According to ωB97X-D3(BJ), the initial complex of WH3F3 with AlH3 on the gas-phase ligand-exchange pathway to WH4F2 + AlH2F (singlet) has an interatomic distance R(W-F) for the bond cleaved during the reaction of 1.83 Å, a Mayer bond order of the W–F bond broken in the reaction of 1.11, an interatomic distance R(Al-H) for the bond cleaved during the reaction of 1.72 Å, a Mayer bond order of the Al–H bond broken in the reaction of 0.52, a tungsten–hydrogen distance for the bond that the reaction forms of 1.94 Å and a Mayer bond order of the W–H bond formed in the reaction of 0.36. At the ωB97X-D3(BJ) level, the gas-phase reaction WCl5F + HF → WCl4F2 + HCl shows a length of the newly formed W–F bond in the first product of 1.84 Å, a Mayer bond order of the first product's new tungsten–fluorine bond of 1.10, a Hirshfeld stockholder charge on the first product's tungsten atom of 0.70 e, a H-Cl distance (new bond, second product) of 1.28 Å and a Mayer bond order of the second product's new hydrogen–chlorine bond of 0.99.